Simulation summary

(0001) TiV8W3 surface [P3m1]
functional: r2SCAN meta-GGA
surface formation energy: 3.00 J/m2